{"compound": "C5N2S3Cl3", "space_group": "P21/c", "method": "r2SCAN+rVV10", "net moment [μB per atom]": 0.00}
{"compound": "AgYSr2", "space_group": "P4mm", "method": "r²SCAN", "net moment [μB per atom]": 0.00}